With r2SCAN-D4//ωB97X-D3(BJ), we obtain for the gas-phase ion-pair formation e⁻ + InMe2(Me-amd) → InMe(Me-amd)⁺ + CH3⁻ + e⁻ (Me-amd: N,N'-dimethylacetamidinato) (remark: not checked against measurements) a thermochemical threshold at 0 K of 8.13 eV.
Calculations on the reaction Ru(cyclo[CCHCHCHCHCH])(tmm)* → Ru(tmm)* + cyclo[CCHCHCHCHCH]* on Ru(0001) (tmm: trimethylenemethane) with rev-vdW-DF2 (remark: this method puts whole depositions too far uphill) yield a surface reaction energy ΔE, each adsorbate in its own cell of 0.62 eV.